{"formula": "ordered Ba1.5Sr0.5MgSi2O7", "sg": "Cm, #8", "xc": "Boltzmann equation in r²SCAN", "r2SCAN coherence fraction κC/(κP + κC) at room temperature [%]": 17.22, "κL anisotropy (max/min) at room temperature from the r²SCAN phonon BTE": 1.44, "lattice contribution to the thermal conductivity along the least conducting axis at room temperature, calculated by solving the BTE with the r²SCAN functional [W m⁻¹ K⁻¹]": 2.14, "r2SCAN average phonon linewidth-to-frequency ratio at room temperature [%]": 2.3, "average lattice thermal conductivity at room temperature from the Boltzmann transport equation with r2SCAN [W m⁻¹ K⁻¹]": 2.72}
{"formula": "La2CoGaO6", "sg": "C2/m", "xc": "r²SCAN+rVV10", "density [g/cm³]": 7.43, "energy above the lowest-energy combination of other phases [meV atom⁻¹]": -10, "atomisation energy per atom [eV atom⁻¹]": 6.20}
{"formula": "scandium molybdenum nitride Sc3MoN4", "sg": "P2/c, #13", "xc": "HSE06", "calculated minimum vertical gap between the valence and conduction bands [eV]": 1.46}
{"formula": "Sc5Ni2Sb", "sg": "I4/mcm", "xc": "r2SCAN", "average volume per atom [A^3/atom]": 19.8}
{"formula": "In3AgP2Se2", "sg": "P-4m2, #115", "xc": "TASK", "calculated direct–fundamental bandgap difference (TASK) [eV]": 0.00}
{"formula": "yttrium gold sulfide YAuS2", "sg": "P63/mmc, #194", "case": "(21-30) face", "xc": "r2SCAN", "E_surf [J/m²]": 0.56}
{"formula": "CaGeTe2", "sg": "Pm, #6", "xc": "phonons at Γ and the response to a field (r²SCAN)", "static permittivity entered in the AMSET transport calculation": 23.1, "effective polar phonon energy [meV]": 20}
{"formula": "spinel In5CuS8", "xc": "r²SCAN, of the electrons alone, at long wavelengths", "optical birefringence": 0.000, "n": 2.737}
{"formula": "hafnium silicide Hf3Si2", "sg": "P4/mbm, #127", "case": "(310) face", "xc": "r2SCAN", "work function Φ [eV]": 3.93}
{"formula": "ZrTiN", "sg": "Cmmm", "xc": "r2SCAN", "heat of formation [eV atom⁻¹]": -1.39}
{"formula": "strontium vanadium oxide SrV2O5", "sg": "Pmmn, #59", "xc": "Meep, on r²SCAN with the gap of HSE06", "248 nm extinction ratio as a wire-grid polarizer [dB]": 4.2, "wire-grid polarizer transmittance at 248 nm [%]": 79}
{"formula": "Hf4CO", "sg": "P21/c, #14", "xc": "r2SCAN", "hyperbolic bandwidth [eV]": 0.00, "C*": 3, "L* colour parameter": 71.2, "colour coordinate a*": 3, "color coordinate b*": 2, "smallest principal plasma frequency ħω_p [eV]": 2.38}